the Sn2SSe(11-20) surface [R-3m] (8.3 Å thick film) was studied in PBE (remark: doubtful: it includes the strain energy of another functional's geometry), where its E_surf equals 0.13 J m-2.